formula	symmetry	case	functional	remark	result
Ga3Sr4Ge	Pmm2, #25	(001) face	r2SCAN	on the second side of (001), N next to Sr, H to Ga and Sr	Ea(NH3* dissociation, r2SCAN) 0.79 eV; activation barrier Ea for dissociative adsorption of NH3(g) calculated with the r2SCAN functional 0.13 eV; r2SCAN energy of NH3 fragments coadsorbed on neighboring sites -1.11 eV; ETS for NH3 dissociation in r2SCAN 0.129 eV
bismuth disulfide	C2/m, #12	(010) face, atoms: as cut	HSE06, as a correction to r²SCAN+rVV10	-	ionization potential from the HSE06 hybrid functional 5.35 eV; EA (HSE06) 3.73 eV
Bi2ZnCa	P4/nmm, #129	-	r²SCAN+rVV10	-	calculated E_gap 0.00 eV
Pb2La5Sb	Pbam, #55	without spin polarization	r²SCAN+rVV10	-	density ρ 7.40 g cm⁻³; atomization energy per atom 4.62 eV atom⁻¹; total DOS at the Fermi energy 1.113 per eV per atom